## Na2S2O7 (space group P-1), p-type carriers
HSE06 with spin–orbit coupling results
remark: The holes are so heavy that they may hop rather than move in bands, which the calculation assumes
S (300 K, doping 1e+18 cm⁻³): 721 μV K⁻¹
S (300 K, doping 1e+19 cm⁻³): 522 μV K⁻¹
S (300 K, doping 1e+20 cm⁻³): 324 μV K⁻¹
S (300 K, doping 1e+21 cm⁻³): 130 μV K⁻¹